First-principles data

Calculations on interstitial Se in α-PbO2 (Pbcn) with r²SCAN yield a volume change on inserting one Se atom of 51.8 Å^3 and a change in total magnetic moment of the cell on adding one Se atom of 0.00 μ_B. Calculations on a selenium interstitial defect (Seᵢ) in Ni₅B₂ (#15) with r²SCAN yield a volume change on inserting one Se atom of 19.2 Å^3 and a change in total magnetic moment of the cell on adding one Se atom of 0.00 μ_B.